{"compound": "tetragonal CsIn2AsS2", "space_group": "P-4m2", "method": "the Wannier-Mott model (on r²SCAN's masses and permittivity)", "Wannier-Mott exciton radius [Å]": 23.6, "Wannier-Mott exciton binding energy [eV]": 0.050}
{"compound": "orthorhombic Ag2Te", "space_group": "Cmcm", "method": "the Wannier-Mott model (on r²SCAN's masses and permittivity)", "Wannier-Mott exciton radius [Å]": 36.3, "Wannier-Mott exciton binding energy [eV]": 0.023}
{"compound": "orthorhombic ThSnTe4", "space_group": "Cmc21", "method": "the Wannier-Mott model (on r²SCAN's masses and permittivity)", "Wannier-Mott exciton radius [Å]": 24.3, "Wannier-Mott exciton binding energy [eV]": 0.029}
{"compound": "CdZnSe2", "space_group": "R3m", "method": "the Wannier-Mott model (on r²SCAN's masses and permittivity)", "Wannier-Mott exciton radius [Å]": 46.0, "Wannier-Mott exciton binding energy [eV]": 0.024}